Simulation summary

Ca4Y3ScTe8 (space group R-3m), neutral antisite Ca on the Te sublattice (Ca_{Te}) (next to 3 Ca, 1 Sc and 2 Y), simulation box of 32 atoms
functional: HISS
density of states within about 0.4 eV of the Fermi energy: 0.382 states/eV per atom

moncheite (platinum ditelluride), Sn atom occupying a Te lattice site (Sn_{Te}), 5.56% Sn-doped
functional: HISS
density of states within about 0.4 eV of the Fermi energy: 0.191 states/eV per atom